Compound	Space group	Functional	Result
Sr₂Ir₄Sn₃Bi	P4̄m2, No. 115	r2SCAN meta-GGA	ε2^inter(3 eV) 10; ε2^inter(5 eV) 6.8
C₁₂H₁₆CaCl₂N₄O₄	C2/c, No. 15	r²SCAN+rVV10	Cl quadrupolar coupling magnitude 4.29 MHz; frequency of the uppermost Cl NQR line 2.29 MHz
ZnVF₅	P2₁/c, No. 14	r²SCAN+U	mean V spin moment together with the spin it induces in its surroundings 2 μB
LaNi₄Al₆	P6̄m2, No. 187	r2SCAN meta-GGA	L* (CIELAB colour) 78; a* 2; yellowness (b*) 6; chroma in the CIE L*a*b* colour space 7
ordered Mg₀.₅Cd₀.₅Se	Cm, No. 8	HSE06 hybrid DFT	calculated minimum direct band gap 2.48 eV; bandgap calculated with spin–orbit coupling (SOC) 2.38 eV
BaLa₅P₆	C2/m, No. 12	r²SCAN+rVV10	⟨q_Bader⟩(Ba) 1.31 e; ⟨q_Bader⟩(La) 1.71 e; ⟨q_Bader⟩(P) -1.65 e
Ba2InGa3Ge4	P-4m2	r2SCAN meta-GGA	unscreened Drude plasma energy 5.42 eV; minimum Drude plasma frequency over polarization directions 1.33 eV; ħω of the lowest plasmon 11.99 eV; solar absorptivity of the opaque material 39 %; T_vis of a 10 nm film 18 %; hyperbolic bandwidth 0.88 eV
Y2MnNiAl4	Amm2	r2SCAN meta-GGA	E_f -0.50 eV atom⁻¹